Mg2Ge2N3Cl3 (R3) (+3.6% biaxial strain in the (10-10) plane, other dimensions held) was studied in PBEsol (remark: doubtful), where its hole effective mass (harmonic mean over directions) equals 0.948 m0 and its E_strain equals 19.86 meV per atom.